antipolar orthorhombic (Pbca) Hf0.5Zr0.5O2, clamped to the polar phase's (011) plane at 0% biaxial strain, in its own lowest orientation, one quasi-random Hf16Zr16O64 cell by r2SCAN+rVV10 → average Bader charge of Hf 2.73 e, average Bader charge of Zr 2.69 e, average Bader charge of O -1.36 e